[r2SCAN+rVV10//rev-vdW-DF2] *CH₃CH₂OH → *CH₃CHOH + *H on PF₃*-precovered Rh(111), 3.0 PF₃* nm⁻², slab cell with a surface area of 1.01 nm² (remark: the same calculation in rev-vdW-DF2 missed its lab check on clean surfaces' barriers; any barrier to entering the layer is left out; the slab's lower magnetic state isn't used): ETS relative to the gas-phase reactant = -0.45 eV
[r2SCAN+rVV10//rev-vdW-DF2] breakup of surface-bound (CH₃)₂NNH₂ into adsorbed N(CH₃)₂ and NH₂ fragments on the (111) face of iridium already carrying 2.9 PF₃ per square nanometer, slab cell with a surface area of 1.03 nm² (remark: the same calculation in rev-vdW-DF2 missed its lab check on clean surfaces' barriers; any barrier to entering the layer is left out): ETS relative to the gas-phase reactant = -1.92 eV
[r2SCAN+rVV10//rev-vdW-DF2] HCOOH* decomposition into HCO* and OH* on the Ru(101̄5) surface carrying 1.2 chd per nm², 1.69 nm² cell, chd: 1,3-cyclohexadiene (remark: the same calculation in rev-vdW-DF2 missed its lab check on clean surfaces' barriers; any barrier to entering the layer is left out): ETS relative to the gas-phase reactant = -0.89 eV
[r2SCAN+rVV10//rev-vdW-DF2] breakup of surface-bound (CH₃)₂NNH₂ into adsorbed N(CH₃)₂ and NH₂ fragments on the (110) face of molybdenum already carrying 10.7 NH per square nanometer, slab cell with a surface area of 1.12 nm² (remark: the same calculation in rev-vdW-DF2 missed its lab check on clean surfaces' barriers; any barrier to entering the layer is left out; further bonds break past the saddle): ETS relative to the gas-phase reactant = 0.07 eV
[RPBE//rev-vdW-DF2] elementary step SiCl₄* → SiCl₃* + Cl* on the Si-terminated (101̄2) surface of NbSi₂ at a preadsorbed Si coverage of 13.7 nm⁻², slab cell with a surface area of 1.53 nm² (remark: the layer has a lower arrangement that the search missed): ETS relative to the gas-phase reactant = 0.84 eV
[r2SCAN+rVV10//rev-vdW-DF2] reaction Ru(Me-amd)2(CO)2* → Ru(CH3NC(CH3)NCH2)(Me-amd)(CO)2* + H* on Al-terminated RuAl(100) precovered with 1.9 CH3CH(CH2)CH3 per nm², 1.61 nm² cell, Me-amd: N,N'-dimethylacetamidinate (remark: the same calculation in rev-vdW-DF2 missed its lab check on clean surfaces' barriers; any barrier to entering the layer is left out): ETS relative to the gas-phase reactant = -1.39 eV
[RPBE//rev-vdW-DF2] SiH₂I₂(ads) → SiH₂I(ads) + I(ads) over F-precovered (12.3 per nm²) Ru/Si-terminated RuSi(110) of the CsCl type, slab cell with a surface area of 0.97 nm² (remark: the layer has a lower arrangement that the search missed; the surface itself rearranges; counts from the reactant's rearranged layer; the top may be too high, as its layer is in a higher form than the reactant's; may include a further rebuilding of the surface; only an estimate, as no saddle converged; further bonds break past the saddle): ETS relative to the gas-phase reactant = 2.68 eV
[rev-vdW-DF2] reaction Ti(CH3)2Cp2* → Ti(CH2)(CH3)Cp2* + H* on Si-terminated C54-TiSi2(111) precovered with 5.5 I per nm², slab cell with a surface area of 1.82 nm² (remark: this method missed its lab check on clean surfaces' barriers; the layer rearranges into a higher form than its reference, and a lower one may exist): ETS relative to the gas-phase reactant = 0.84 eV, transition-state destabilization relative to the clean surface, both energies referenced to the gas (positive = less stable) = 1.03 eV
[rev-vdW-DF2] the reaction MoO2Cl2* → MoOCl2* + O* on Si-terminated tetragonal MoSi2(112) precovered with 8.1 Cl per nm², 1.24 nm² cell (remark: this method missed its lab check on clean surfaces' barriers; the layer has a lower arrangement that the search missed; the surface itself rearranges; the layer rearranges into a higher form than its reference, and a lower one may exist; may include a further rebuilding of the surface; any barrier to entering the layer is left out): ETS relative to the gas-phase reactant = -0.75 eV